PBEsol+D3(BJ) run on orthorhombic CsAlBrF2 (space group #44) (remark: doubtful) finished: m_h* (harmonic average over directions) = 6.022 mₑ
rev-vdW-DF2 run on K4P3Br3 (space group Cm) (remark: doubtful) finished: m_h* (harmonic average over directions) = 1.888 mₑ
SevenNet-l3i5 (machine-learned potential) run on hexagonal Zr5AgSn3 (space group #193) (remark: without LO-TO splitting) finished: highest Γ-point phonon frequency = 195 cm⁻¹
PBE+U run on monoclinic Gd4S3Br6 (space group #15) finished: maximum site-projected spin moment = 6.870 Bohr magnetons
r2SCAN run on hexagonal HfSiC2 (space group #186), (10-10) biaxial strain, ε = +0.5% finished: volume per atom = 13.2 A^3/atom
PBEsol run on orthorhombic GaAl2N3 (space group #36), (001) biaxial strain, ε = -1.6% finished: volume per atom = 10.5 A^3/atom
PET-OMat-S (machine-learned potential) run on Nb3WS4Se4, 2D form, +3% in-plane uniaxial strain perpendicular to the shortest lattice vector finished: strain energy per atom = 6.322 meV/atom, uniaxial stress (tension positive) = 2.091 N/m
PBE+D3(BJ) run on TaNbW2Se8 (space group P-6m2) finished: lowest zone-center optical phonon frequency (negative if imaginary) = 15.05 cm⁻¹
SevenNet-l3i5 (machine-learned potential) run on rhombohedral In5Sn (space group #155) (remark: doubtful: it relaxed to a cell whose proportions differ from the given one's by over 8%) finished: volume per atom = 27.7 A^3/atom
PET-MAD-S 1.6 (machine-learned potential) run on tetragonal CdPbS2 (space group #123), under 6 GPa finished: volume per atom = 21.8 A^3/atom
PBE run on orthorhombic Fe3Pt3Pd2Ni4 (space group #25) finished: lattice parameter along the a axis = 3.758 angstrom, b lattice parameter = 3.781 angstrom, cell length c = 11.19 angstrom, theoretical density = 12.54 g/cm^3, ⟨d_NN⟩ = 2.580 angstrom, smallest first-neighbour distance of iron = 2.482 angstrom
MACE-MPA-0 (machine-learned potential) run on monoclinic InGa5As6 (space group #8) finished: ΔE_f = -0.32 eV per atom
PBE+D3(BJ) run on W2Mo2S5Te3 (space group Cm), +1.5% biaxial strain in the (010) plane finished: volume per atom = 21.4 A^3/atom
PBE run on tetragonal SrFeCO2 (space group #123), (100) biaxial strain, ε = +2.4% finished: magnetic moment = 0.35 μ_B/atom
PET-OMat-S (machine-learned potential) run on η-Cu2In finished: volume per atom = 15.4 A^3/atom
PBE run on rhombohedral ordered Ga0.25Al0.75As0.25Sb0.75 (space group #160) finished: lattice parameter along the a axis = 4.318 angstrom, cell length c = 42.32 angstrom, theoretical density = 4.307 g/cm^3, ⟨d_NN⟩ = 2.613 angstrom